DFT results

clean Si(100)-p(2×2) with buckled dimers, surface Si atom (bonded to 3 Si, and to O of the adsorbate; 0.5 Å below the adsorbate-free surface's top heavy atom) beside intact adsorbed Cr(CO)6, coverage 0.85 per nm²
functional: HSE06 ΔSCF on r2SCAN+rVV10 geometries
remark: its lab check passed, but had no case like this
Si 2p3/2 BE (vs. E_vac of the adsorbate-free surface, one-point calibration to experiment): 105.02 eV
Si 2p3/2 binding energy shift relative to the substrate peak: 0.72 eV